DFT results

## HfNi3Zn2 in No. 164, Zn-site Cu (next to 3 Hf, 8 Ni and 3 Zn), sublattice concentration 1/12
r2SCAN results
lattice constant a: 4.159 Å
lattice parameter c: 10.33 Å
average of the 14 shortest interatomic distances from the doping site: 2.707 Å
per-atom volume change ΔV/V0: -0.374 %

## InGaAsSb in No. 115
SCAN0 results
theoretical maximum bandgap in the neighbourhood of the Fermi energy: 0.839 eV
theoretical ε(lowest unoccupied) − ε(highest occupied): 0.839 eV

## VHf2TaC4 in R-3m, (11-20) surface, 7.9 Å film
PBEsol results
average DOS within approximately ±0.2 eV of the Fermi level: 0.300 states/eV per atom

## ScPdAg in No. 63
r2SCAN+SOC results
average DOS within approximately ±0.4 eV of the Fermi level: 0.456 states/eV per atom